First-principles data

PBE run on Ta8Co3Ni in No. 89 finished: density = 14.93 g/cm³, mean distance to the nearest neighbour = 2.564 Å, lattice constant a = 6.152 Å, lattice constant c = 4.947 Å, mean distance from Co to its 10 nearest neighbours = 2.588 Å, mean distance from Ni to its 10 nearest neighbours = 2.600 Å
PBEsol run on Cs2AgInBr2Cl4 in No. 139 finished: density = 4.448 g/cm³, mean distance to the nearest neighbour = 2.811 Å, lattice constant a = 7.380 Å, lattice constant c = 10.83 Å, mean distance from Br to its 2 nearest neighbours = 2.708 Å, mean distance from Cl to its 2 nearest neighbours = 2.609 Å
rVV10 run on Al5BN6 in No. 189 finished: density = 2.523 g/cm³, mean distance to the nearest neighbour = 1.697 Å, lattice constant a = 5.273 Å, lattice constant c = 6.278 Å, mean distance from B to its 3 nearest neighbours = 1.523 Å, mean distance from Al to its 3 nearest neighbours = 1.809 Å
r2SCAN run on YIn3N4 in No. 221 finished: density = 7.668 g/cm³, mean distance to the nearest neighbour = 2.366 Å, lattice constant a = 4.732 Å, mean distance from Y to its 6 nearest neighbours = 2.366 Å, mean distance from In to its 6 nearest neighbours = 2.366 Å
PBEsol run on In2Ga4ScAlO12 in No. 1 finished: density = 5.551 g/cm³, mean distance to the nearest neighbour = 1.888 Å, lattice constant a = 6.314 Å, lattice constant b = 6.527 Å, lattice constant c = 6.717 Å, mean distance from Al to its 6 nearest neighbours = 1.964 Å
PBEsol run on SnGeSi4O12 in C2 finished: density = 3.364 g/cm³, mean distance to the nearest neighbour = 1.651 Å, lattice constant a = 14.21 Å, lattice constant b = 4.894 Å, lattice constant c = 8.987 Å, β of the conventional cell = 128.5 °
r2SCAN run on Hf4Zr2TiIrSi8 in No. 6 finished: density = 8.603 g/cm³, mean distance to the nearest neighbour = 2.546 Å, lattice constant a = 6.707 Å, lattice constant b = 3.792 Å, lattice constant c = 10.33 Å, β of the conventional cell = 91.42 °
PBE run on AlInGa2Sb4 in No. 6 finished: density = 5.042 g/cm³, mean distance to the nearest neighbour = 2.714 Å, lattice constant a = 6.314 Å, lattice constant b = 4.470 Å, lattice constant c = 8.966 Å, β of the conventional cell = 90.03 °
r2SCAN run on Mg5CdSe4S2 in No. 8 finished: density = 3.348 g/cm³, mean distance to the nearest neighbour = 2.497 Å, lattice constant a = 7.223 Å, lattice constant b = 12.50 Å, lattice constant c = 6.745 Å, β of the conventional cell = 90.08 °
PBE run on GaSc2AlN4 in Pm finished: density = 3.953 g/cm³, mean distance to the nearest neighbour = 1.970 Å, lattice constant a = 5.128 Å, lattice constant b = 3.355 Å, lattice constant c = 5.925 Å, β of the conventional cell = 90.03 °
PBEsol run on MgZn3CdO5 in Cm finished: density = 5.471 g/cm³, mean distance to the nearest neighbour = 1.987 Å, lattice constant a = 10.92 Å, lattice constant b = 3.282 Å, lattice constant c = 8.073 Å, β of the conventional cell = 120.0 °
r2SCAN run on Na3Y3Se5S in No. 8 finished: density = 4.204 g/cm³, mean distance to the nearest neighbour = 2.862 Å, lattice constant a = 7.110 Å, lattice constant b = 12.31 Å, lattice constant c = 7.278 Å, β of the conventional cell = 109.0 °
LDA run on Ge3C2 in No. 8 finished: density = 5.978 g/cm³, mean distance to the nearest neighbour = 1.908 Å, lattice constant a = 17.25 Å, lattice constant b = 3.283 Å, lattice constant c = 4.926 Å, β of the conventional cell = 105.5 °
PBE run on InAl3As4 in No. 215 finished: density = 4.132 g/cm³, mean distance to the nearest neighbour = 2.512 Å, lattice constant a = 5.839 Å, mean distance from Al to its 4 nearest neighbours = 2.494 Å
PBE run on In4P3N in No. 215 finished: density = 4.997 g/cm³, mean distance to the nearest neighbour = 2.380 Å, lattice constant a = 5.730 Å, mean distance from P to its 4 nearest neighbours = 2.558 Å, mean distance from N to its 4 nearest neighbours = 2.273 Å
PBE run on Ni2AlIn5 in No. 10 finished: density = 7.233 g/cm³, mean distance to the nearest neighbour = 2.760 Å, lattice constant a = 5.746 Å, lattice constant b = 3.329 Å, lattice constant c = 8.840 Å, β of the conventional cell = 102.8 °
PBE run on CsLiCl2 in No. 129 finished: density = 2.983 g/cm³, mean distance to the nearest neighbour = 2.708 Å, lattice constant a = 4.939 Å, lattice constant c = 9.621 Å, mean distance from Cl to its nearest neighbour = 2.480 Å
PBE run on Ti2HfVO8 in No. 6 finished: density = 3.556 g/cm³, mean distance to the nearest neighbour = 1.846 Å, lattice constant a = 6.064 Å, lattice constant b = 3.809 Å, lattice constant c = 9.166 Å, β of the conventional cell = 91.43 °
PBE run on Y3Sc2InN6 in No. 8 finished: density = 5.710 g/cm³, mean distance to the nearest neighbour = 2.313 Å, lattice constant a = 17.39 Å, lattice constant b = 3.365 Å, lattice constant c = 5.832 Å, β of the conventional cell = 108.9 °
LDA run on SiGe3N4O2 in No. 1 finished: density = 4.252 g/cm³, mean distance to the nearest neighbour = 1.721 Å, lattice constant a = 5.020 Å, lattice constant b = 5.387 Å, lattice constant c = 5.392 Å, mean distance from Si to its 4 nearest neighbours = 1.696 Å
PBEsol run on YSc3In2P2N4 in No. 12 finished: density = 5.322 g/cm³, mean distance to the nearest neighbour = 2.285 Å, lattice constant a = 10.92 Å, lattice constant b = 5.220 Å, lattice constant c = 6.559 Å, β of the conventional cell = 107.5 °
PBEsol run on AlGa3AsP3 in No. 160 finished: density = 4.033 g/cm³, mean distance to the nearest neighbour = 2.374 Å, lattice constant a = 7.779 Å, lattice constant c = 9.523 Å, mean distance from P to its 4 nearest neighbours = 2.368 Å, mean distance from As to its 4 nearest neighbours = 2.424 Å
PBEsol run on Cs2ZnCl4 in No. 11 finished: density = 3.414 g/cm³, mean distance to the nearest neighbour = 2.593 Å, lattice constant a = 6.993 Å, lattice constant b = 7.201 Å, lattice constant c = 9.714 Å, β of the conventional cell = 109.8 ° [experiment: Cs2ZnCl4 (Pnma): density = 3.329 g/cm³ (pycnometry)]
PBE run on BiSb3Sn4O14 in No. 166 finished: density = 6.958 g/cm³, mean distance to the nearest neighbour = 2.147 Å, lattice constant a = 7.545 Å, lattice constant c = 18.49 Å, mean distance from Bi to its 8 nearest neighbours = 2.538 Å, mean distance from Sb to its 8 nearest neighbours = 2.513 Å
PBEsol run on AlIn3P2AsSb in No. 8 finished: density = 4.864 g/cm³, mean distance to the nearest neighbour = 2.512 Å, lattice constant a = 14.67 Å, lattice constant b = 8.467 Å, lattice constant c = 8.470 Å, β of the conventional cell = 125.1 °
PBE run on Mg3AlBS6 in Pmn21 finished: density = 2.309 g/cm³, mean distance to the nearest neighbour = 2.170 Å, lattice constant a = 10.91 Å, lattice constant b = 5.955 Å, lattice constant c = 6.707 Å, mean distance from B to its 3 nearest neighbours = 1.841 Å
PBEsol run on SnGe5Si10 in No. 1 finished: density = 3.647 g/cm³, mean distance to the nearest neighbour = 2.380 Å, lattice constant a = 6.830 Å, lattice constant b = 7.887 Å, lattice constant c = 7.887 Å, mean distance from Sn to its 4 nearest neighbours = 2.542 Å
PBE run on Rb2AgInCl6 double perovskite finished: density = 3.433 g/cm³, mean distance to the nearest neighbour = 2.807 Å, lattice constant a = 10.55 Å, mean distance from Rb to its 12 nearest neighbours = 3.730 Å
r2SCAN run on Al3PSb2 in Cm finished: density = 3.760 g/cm³, mean distance to the nearest neighbour = 2.500 Å, lattice constant a = 18.22 Å, lattice constant b = 4.201 Å, lattice constant c = 8.428 Å, β of the conventional cell = 103.3 °
PBEsol run on NaLiTa2O6 in R3 finished: density = 7.149 g/cm³, mean distance to the nearest neighbour = 1.992 Å, lattice constant a = 5.345 Å, mean distance from Ta to its 6 nearest neighbours = 1.988 Å
PBEsol run on Sn3Ge3Se3Te2S in Amm2 finished: density = 5.988 g/cm³, mean distance to the nearest neighbour = 2.720 Å, lattice constant a = 5.859 Å, lattice constant b = 5.875 Å, lattice constant c = 17.69 Å, mean distance from Te to its 6 nearest neighbours = 2.981 Å
PBEsol run on Hf3Si3N8 in No. 146 finished: density = 7.569 g/cm³, mean distance to the nearest neighbour = 1.803 Å, lattice constant a = 9.133 Å, lattice constant c = 6.667 Å, mean distance from Hf to its 4 nearest neighbours = 2.081 Å